Computed values

bare Pd(111), surface Pd atom (bonded to H and 9 Pd, and to 2 B of the adsorbate; 0.1 Å above the adsorbate-free surface's top heavy atom) beside reacted B2H6 (split into B2H5 (on Pd) and H (on Pd)), coverage 0.95 per nm² | PBEsol ΔSCF on r2SCAN+rVV10 geometries (remark: its lab check passed, but had no case like this; other products may be lower) | Pd 3d5/2 BE (vs. EF, one-point calibration to experiment): 336.05 eV | Pd 3d5/2 BE shift from the substrate signal: 0.96 eV